DFT results

- Hf₂TiSe₆ (C2/m): r²SCAN+rVV10 mean Se-site bond distance (CN = 3) 2.631 Å